Calculations on one H2O molecule in glassy Al2SiO5 with PBE0-D3(BJ) on r2SCAN+rVV10 geometries (remark: not checked against measurements; a learned potential made the glass; for the intact gas, which may also react with the glass; in some cells a lower path may be missing, or one of the path's saddles is unconfirmed, so the barrier may be too low) yield a median permeation barrier over 5 cells (highest point on the lowest-barrier path through the glass, relative to the free gas) of 0.89 eV and a migration barrier from the lowest-energy site to the highest saddle point on the most favorable path through the glass, median across 5 simulation cells of 2.03 eV.
Calculations on the dication [RuF2(H2O)4]²⁺ in water (octahedral, triplet) with ωB97M-V/SMD//B3LYP-D4 with 12 explicit outer waters (remark: a structure keeps a stray imaginary mode) yield a total charge on the outer waters from IAO population analysis of 0.73 e.
Calculations on the reaction Hf(OtBu)4 → Hf(OtBu)3* + OtBu* (Hf(OtBu)4 = tetrakis(tert-butoxo)hafnium) at a full inhibitor layer of butylphosphonic acid (bound by BuPO3H2 → PC4H10O3* + ½ H2; 5.7 per nm²) on bare Ru(0001) surface (1.57 nm² cell, gas at 10 Pa) with transition-state theory on optB88-vdW//r2SCAN+rVV10 (remark: not checked against measurements; a surface atom is drawn up, over an unknown barrier; from a constrained structure, not a true saddle; the final products' energy is unknown; the reference layer relaxed to a lower form; with estimated vibrations) yield a lg(r_net / s⁻¹) per site, competing pathways excluded, T = 150 °C of -73.8, a lg(r_net / s⁻¹) per site, competing pathways excluded, T = 250 °C of -60.7 and a lg(r_net / s⁻¹) per site, competing pathways excluded, T = 350 °C of -51.8.
Calculations on the homogeneous gas reaction in which Co(CH2CHCH2)(CO)3 and Zn(C2H5)2 swap ligands to yield Co(C2H5)(CO)3 and Zn(CH2CHCH2)(C2H5) with r2SCAN-D4//ωB97X-D3(BJ) (remark: not checked against measurements) yield a Δ_rH(298 K) of 82.6 kJ/mol.